Computed values

| compound | system | theory | remark | result |
|---|---|---|---|---|
| van der Waals stack of 4 WS2 layers ordered AbA, BcB, CaC, AbA from the bottom up | sites labeled bottom to top, uppercase for anions and lowercase for cations | rev-vdW-DF2 | not checked against measurements | mean electrostatic potential at layer 2's atoms minus layer 1's (from the bottom) -52.2 mV; mean electrostatic potential at layer 3's atoms minus layer 2's (from the bottom) -61.2 mV; mean electrostatic potential at layer 4's atoms minus layer 3's (from the bottom) -68.8 mV |
| 6-layer stack of H-MoTe2 in AbA BcB AbA BcB AbA BcB stacking | sites labeled bottom to top, uppercase for anions and lowercase for cations | rev-vdW-DF2 with spin-orbit coupling | not checked against measurements | mean electrostatic potential at layer 2's atoms minus layer 1's (from the bottom) -45.2 mV; mean electrostatic potential at layer 3's atoms minus layer 2's (from the bottom) 51.8 mV; mean electrostatic potential at layer 4's atoms minus layer 3's (from the bottom) -51.8 mV; mean electrostatic potential at layer 5's atoms minus layer 4's (from the bottom) 51.9 mV; mean electrostatic potential at layer 6's atoms minus layer 5's (from the bottom) -62.3 mV |
| 4 ML MoSe2 film with layer sequence (AbA)(CaC)(BcB)(CbC) | sites labeled bottom to top, uppercase for anions and lowercase for cations | optB86b-vdW | not checked against measurements | mean electrostatic potential at layer 2's atoms minus layer 1's (from the bottom) 60.1 mV; mean electrostatic potential at layer 3's atoms minus layer 2's (from the bottom) 50.9 mV; mean electrostatic potential at layer 4's atoms minus layer 3's (from the bottom) -8.3 mV |
| a 5-layer stack of BN in Ab Bc Ab Ba Ac stacking | sites lettered from the bottom, anions in capitals | rev-vdW-DF2 | not checked against measurements | mean electrostatic potential at layer 2's atoms minus layer 1's (from the bottom) 157.2 mV; mean electrostatic potential at layer 3's atoms minus layer 2's (from the bottom) -130.9 mV; mean electrostatic potential at layer 4's atoms minus layer 3's (from the bottom) -1.5 mV; mean electrostatic potential at layer 5's atoms minus layer 4's (from the bottom) 105.0 mV |